Formula	Case	Theory	Remark	net spin magnetic moment in charge state 0 [Bohr magnetons]
Sb on Si's site with added H near the interface of nitrided SiO2 on the polar faces of 4H-SiC	3.1 Å into 4H-SiC from interface 1, Si face (0001) of 4H-SiC against nitrided SiO2	hybrid DFT (HSE06)	one site in one model; its depth differs with its charge	0.00